The (110) surface of ScAuZnAl (F-43m) (4.5 Å film) was studied in r2SCAN meta-GGA, where its WF equals 4.2 eV. Within r2SCAN meta-GGA, the (10-10) facet of magnesium iridium gallium germanide Mg<sub>3</sub>IrGa<sub>3</sub>Ge<sub>2</sub> (P-62m) (film thickness 17.7 Å) is found to have a WF of 4.0 eV. a Cs<sub>2</sub>TcBr<sub>4</sub>I<sub>2</sub>(101) slab (I4/mmm) (film thickness 12.4 Å) was studied in DFT (PBEsol), where its WF equals 5.0 eV. The (110) surface of W2IrPt (P4/mmm) (5.8 Å film) was studied in HSE06 hybrid DFT, where its WF equals 4.7 eV. The (11-20) facet of YNi<sub>2</sub>In intermetallic (R-3m) (film thickness 8.8 Å) was studied in DFT (PBEsol), where its WF equals 4.0 eV. Within HSE03, the (001) surface of SrMgZn (P4/nmm) (8.0 Å film) is found to have a WF of 2.3 eV. an Au<sub>2</sub>GeBi<sub>2</sub>(110) slab (P-1) (film thickness 7.7 Å) was studied in PBEsol+D3(BJ), where its WF equals 4.0 eV. The (110) facet of Pd<sub>5</sub>Zn<sub>4</sub>Al intermetallic (P4/mmm) (film thickness 6.6 Å) was studied in r2SCAN meta-GGA, where its WF equals 4.7 eV. The (010) facet of strontium silver aluminum silicide SrAgAl<sub>2</sub>Si (Imm2) (film thickness 10.9 Å) was studied in HSE06 hybrid DFT, where its WF equals 3.6 eV. Within r2SCAN meta-GGA, a (100) surface slab of ScHf<sub>2</sub>Zn<sub>9</sub> intermetallic (~8 Å thick, indexed on the ordered crystal's axes, outermost Zn replaced by Ag) is found to have a WF of 4.2 eV. The (100) surface of WPtNi (I4mm) (4.1 Å film) was studied in r2SCAN meta-GGA, where its WF equals 4.7 eV. The (100) facet of BaZn<sub>3</sub>Ga intermetallic (I4mm) (film thickness 9.0 Å) was studied in r2SCAN meta-GGA, where its WF equals 3.4 eV. Within DFT (PBEsol), the (001) surface of Pd8AuIn2 (C2/m) (18.1 Å film) is found to have a WF of 4.6 eV. Within r2SCAN meta-GGA, a (110) surface slab of LuCd intermetallic (thickness of about 13 Å, with substitution of the outermost Cd by Hg) is found to have a WF of 3.8 eV. The (100) surface of ScSbTe (Pnma) (15.0 Å film) was studied in BEEF-vdW, where its WF equals 4.9 eV. The (0001) surface of NbMo3 (R-3m) (5.5 Å film) was studied in optB88-vdW, where its WF equals 4.1 eV. Within r2SCAN meta-GGA, a (100) surface slab of LaPdGe<sub>2</sub>Si (~11 Å thick, indexed on the ordered crystal's axes, outermost La replaced by Y) is found to have a WF of 4.2 eV. The (100) facet of calcium zinc silicide CaZn<sub>2</sub>Si<sub>2</sub> (I4/mmm) (film thickness 8.3 Å) was studied in HSE06 hybrid DFT, where its WF equals 3.6 eV. Within HSE06 hybrid DFT, a Mn<sub>6</sub>Ge<sub>2</sub>P(10-10) slab (P-62m) (film thickness 21.9 Å) is found to have a WF of 4.2 eV. The (100) facet of scandium selenide Sc<sub>2</sub>Se (Pnma) (film thickness 3.6 Å) was studied in DFT-LDA, where its WF equals 3.7 eV. Within HSEsol, Al incorporated on the Co sublattice (Al<sub>Co</sub>) in a sheet of cobalt platinum selenide CoPtSe<sub>4</sub> (substituted fraction x = 1/6) is found to have a WF of 6.1 eV. Within r2SCAN meta-GGA, the (001) facet of SrCuSn<sub>2</sub> intermetallic (Cmcm) (film thickness 6.8 Å) is found to have a WF of 4.0 eV. a L12 VRh<sub>3</sub>(111) slab (film thickness 6.5 Å) was studied in r²SCAN+D3(BJ), where its WF equals 5.1 eV. The (010) surface of TiIr2 (Cmmm) (11.8 Å film) was studied in vdW-DF, where its WF equals 4.4 eV.